Computed values

Compound	Space group	System	Theory	Remark	Result
Hf2InC MAX phase	P63/mmc	r2SCAN structure	r2SCAN + spin-orbit coupling + Boltzmann transport with a constant mean free path	the same calculation in r2SCAN missed its lab check; the mean Hall coefficient's sign depends on the scattering that is assumed; so anisotropic that a polycrystal's value can lie far from the mean	ordinary weak-field Hall coefficient at 295 K (negative if electron-like) (field along a) -1.08 ×10⁻¹⁰ m³/C; ordinary weak-field Hall coefficient at 295 K (negative if electron-like) (field along c) 3.43 ×10⁻¹⁰ m³/C; ordinary weak-field Hall coefficient at 295 K (negative if electron-like) (averaged over directions) 0.426 ×10⁻¹⁰ m³/C
cubic Laves phase Al2La	Fd-3m	after r2SCAN structural relaxation	LAK + Boltzmann transport with a constant relaxation time	the same calculation in r2SCAN missed its lab check on Hall coefficients for a constant mean free path	ordinary weak-field Hall coefficient at 295 K (negative if electron-like) 4.18 ×10⁻¹⁰ m³/C
YIrSi3	I4mm	after r2SCAN structural relaxation	r2SCAN + Boltzmann transport with a constant relaxation time	this method missed its lab check on Hall coefficients for a constant mean free path	ordinary weak-field Hall coefficient at 295 K (negative if electron-like) (field along a) 0.817 ×10⁻¹⁰ m³/C; ordinary weak-field Hall coefficient at 295 K (negative if electron-like) (field along c) 1.89 ×10⁻¹⁰ m³/C; ordinary weak-field Hall coefficient at 295 K (negative if electron-like) (averaged over directions) 1.18 ×10⁻¹⁰ m³/C
RuAl6	Cmcm	r2SCAN structure, axes b < a < c	PBEsol + Boltzmann transport with a constant mean free path	the same calculation in r2SCAN missed its lab check; a component's sign depends on the scattering that is assumed; so anisotropic that a polycrystal's value can lie far from the mean	ordinary weak-field Hall coefficient at 295 K (negative if electron-like) (field along a) -1.01 ×10⁻¹⁰ m³/C; ordinary weak-field Hall coefficient at 295 K (negative if electron-like) (field along b) -0.592 ×10⁻¹⁰ m³/C; ordinary weak-field Hall coefficient at 295 K (negative if electron-like) (field along c) 9.50 ×10⁻¹⁰ m³/C; ordinary weak-field Hall coefficient at 295 K (negative if electron-like) (averaged over directions) 2.63 ×10⁻¹⁰ m³/C
YPdZn	Pnma	structure optimized with r2SCAN, axes chosen so that c > a > b	LAK + Boltzmann transport with a constant relaxation time	the same calculation in r2SCAN missed its lab check on Hall coefficients for a constant mean free path; so anisotropic that a polycrystal's value can lie far from the mean	ordinary weak-field Hall coefficient at 295 K (negative if electron-like) (field along a) 2.01 ×10⁻¹⁰ m³/C; ordinary weak-field Hall coefficient at 295 K (negative if electron-like) (field along b) 4.21 ×10⁻¹⁰ m³/C; ordinary weak-field Hall coefficient at 295 K (negative if electron-like) (field along c) 2.03 ×10⁻¹⁰ m³/C; ordinary weak-field Hall coefficient at 295 K (negative if electron-like) (averaged over directions) 2.75 ×10⁻¹⁰ m³/C
Nb2CP MAX phase	-	after r2SCAN structural relaxation	r2SCAN + Boltzmann transport with a constant mean free path	this method missed its lab check	ordinary weak-field Hall coefficient at 295 K (negative if electron-like) (field along a) -1.17 ×10⁻¹⁰ m³/C; ordinary weak-field Hall coefficient at 295 K (negative if electron-like) (field along c) -1.30 ×10⁻¹⁰ m³/C; ordinary weak-field Hall coefficient at 295 K (negative if electron-like) (averaged over directions) -1.21 ×10⁻¹⁰ m³/C
BaAlGeF	P4/nmm	after r2SCAN structural relaxation	HSE06 + Boltzmann transport with a constant relaxation time	the same calculation in r2SCAN missed its lab check on Hall coefficients for a constant mean free path; it may really have a gap in this method; the mean Hall coefficient's sign depends on the scattering that is assumed; may not be converged; so anisotropic that a polycrystal's value can lie far from the mean; numerically unsure, as it hardly conducts in one direction	ordinary weak-field Hall coefficient at 295 K (negative if electron-like) (field along a) -52.7 ×10⁻¹⁰ m³/C; ordinary weak-field Hall coefficient at 295 K (negative if electron-like) (field along c) -39.6 ×10⁻¹⁰ m³/C; ordinary weak-field Hall coefficient at 295 K (negative if electron-like) (averaged over directions) -48.3 ×10⁻¹⁰ m³/C
ZrRhGe	Pnma	structure optimized with r2SCAN, axes chosen so that c > a > b	HSE06 + Boltzmann transport with a constant mean free path	the same calculation in r2SCAN missed its lab check	ordinary weak-field Hall coefficient at 295 K (negative if electron-like) (field along a) -1.81 ×10⁻¹⁰ m³/C; ordinary weak-field Hall coefficient at 295 K (negative if electron-like) (field along b) 2.06 ×10⁻¹⁰ m³/C; ordinary weak-field Hall coefficient at 295 K (negative if electron-like) (field along c) 1.17 ×10⁻¹⁰ m³/C; ordinary weak-field Hall coefficient at 295 K (negative if electron-like) (averaged over directions) 0.475 ×10⁻¹⁰ m³/C
Y3NiAl3Ge2	P-62m	after r2SCAN structural relaxation	LAK + Boltzmann transport with a constant mean free path	the same calculation in r2SCAN missed its lab check; a component's sign depends on the scattering that is assumed	ordinary weak-field Hall coefficient at 295 K (negative if electron-like) (field along a) 0.466 ×10⁻¹⁰ m³/C; ordinary weak-field Hall coefficient at 295 K (negative if electron-like) (field along c) -0.692 ×10⁻¹⁰ m³/C; ordinary weak-field Hall coefficient at 295 K (negative if electron-like) (averaged over directions) 0.080 ×10⁻¹⁰ m³/C
Ca4In2N	I4_1/amd	after r2SCAN structural relaxation	r2SCAN + spin-orbit coupling + Boltzmann transport with a constant mean free path	the same calculation in r2SCAN missed its lab check; so anisotropic that a polycrystal's value can lie far from the mean	ordinary weak-field Hall coefficient at 295 K (negative if electron-like) (field along a) 14.7 ×10⁻¹⁰ m³/C; ordinary weak-field Hall coefficient at 295 K (negative if electron-like) (field along c) 6.55 ×10⁻¹⁰ m³/C; ordinary weak-field Hall coefficient at 295 K (negative if electron-like) (averaged over directions) 12.0 ×10⁻¹⁰ m³/C
CrB-type ScSi	Cmcm	after r2SCAN structural relaxation, unit cell with c < a < b	HSE06 + Boltzmann transport with a constant mean free path	the same calculation in r2SCAN missed its lab check; so anisotropic that a polycrystal's value can lie far from the mean	ordinary weak-field Hall coefficient at 295 K (negative if electron-like) (field along a) 0.208 ×10⁻¹⁰ m³/C; ordinary weak-field Hall coefficient at 295 K (negative if electron-like) (field along b) 0.172 ×10⁻¹⁰ m³/C; ordinary weak-field Hall coefficient at 295 K (negative if electron-like) (field along c) 3.22 ×10⁻¹⁰ m³/C; ordinary weak-field Hall coefficient at 295 K (negative if electron-like) (averaged over directions) 1.20 ×10⁻¹⁰ m³/C
Zr6PtSb2	P-62m	after r2SCAN structural relaxation	HSE06 + Boltzmann transport with a constant mean free path	the same calculation in r2SCAN missed its lab check; so anisotropic that a polycrystal's value can lie far from the mean	ordinary weak-field Hall coefficient at 295 K (negative if electron-like) (field along a) -0.607 ×10⁻¹⁰ m³/C; ordinary weak-field Hall coefficient at 295 K (negative if electron-like) (field along c) 46.3 ×10⁻¹⁰ m³/C; ordinary weak-field Hall coefficient at 295 K (negative if electron-like) (averaged over directions) 15.0 ×10⁻¹⁰ m³/C
La3Pt4	R-3	after r2SCAN structural relaxation	LAK + Boltzmann transport with a constant relaxation time	the same calculation in r2SCAN missed its lab check on Hall coefficients for a constant mean free path; the mean Hall coefficient's sign depends on the scattering that is assumed	ordinary weak-field Hall coefficient at 295 K (negative if electron-like) (field along a) 1.91 ×10⁻¹⁰ m³/C; ordinary weak-field Hall coefficient at 295 K (negative if electron-like) (field along c) 12.3 ×10⁻¹⁰ m³/C; ordinary weak-field Hall coefficient at 295 K (negative if electron-like) (averaged over directions) 5.39 ×10⁻¹⁰ m³/C
Ca2SnGe2	P4/mbm	after r2SCAN structural relaxation	HSE06 + Boltzmann transport with a constant mean free path	the same calculation in r2SCAN missed its lab check	ordinary weak-field Hall coefficient at 295 K (negative if electron-like) (field along a) -0.776 ×10⁻¹⁰ m³/C; ordinary weak-field Hall coefficient at 295 K (negative if electron-like) (field along c) 6.65 ×10⁻¹⁰ m³/C; ordinary weak-field Hall coefficient at 295 K (negative if electron-like) (averaged over directions) 1.70 ×10⁻¹⁰ m³/C
SnMo6Se8 Chevrel phase	-	after r2SCAN structural relaxation	LAK + Boltzmann transport with a constant relaxation time	the same calculation in r2SCAN missed its lab check on Hall coefficients for a constant mean free path; the mean Hall coefficient's sign depends on the scattering that is assumed	ordinary weak-field Hall coefficient at 295 K (negative if electron-like) (field along a) -1.07 ×10⁻¹⁰ m³/C; ordinary weak-field Hall coefficient at 295 K (negative if electron-like) (field along c) -13.3 ×10⁻¹⁰ m³/C; ordinary weak-field Hall coefficient at 295 K (negative if electron-like) (averaged over directions) -5.15 ×10⁻¹⁰ m³/C
Pd5Bi2	C2/m	crystal structure from r²SCAN, cell edges b, c, a in order of increasing length	HSE06 + Boltzmann transport with a constant mean free path	the same calculation in r2SCAN missed its lab check	ordinary weak-field Hall coefficient at 295 K (negative if electron-like) (averaged over directions) 0.506 ×10⁻¹⁰ m³/C